DFT results

r2SCAN meta-GGA gives Sr2AgGa2 intermetallic in C2/m an interband part of Im ε(ω) at a photon energy of 0.5 eV of 56, an interband part of Im ε(ω) at a photon energy of 0.75 eV of 41, an interband part of Im ε(ω) at a photon energy of 1 eV of 29, an interband part of Im ε(ω) at a photon energy of 1.25 eV of 20, an interband part of Im ε(ω) at a photon energy of 1.5 eV of 21 and an interband part of Im ε(ω) at a photon energy of 2 eV of 14.